Crystal & System & Theory & Remark & H–Se bond length at the defect (64-site supercell, single k-point) [Å] & Li–H bond length at the defect (64-site supercell, single k-point) [Å] \\
\hline
cubic ZnSe & lithium-hydrogen pair (Li_Zn–H_i), 0 charge state, C_3v configuration & RPBE at r²SCAN's lattice & the cell may be too small & 1.489 & 2.523 \\